Calculated properties

[HSE06 without spin-orbit coupling, at 300 K] Ba8Ti3Nb4O24 in P-3m1, carriers: electrons: electron density-of-states effective mass (HSE06 without spin-orbit coupling) = 1.61 m0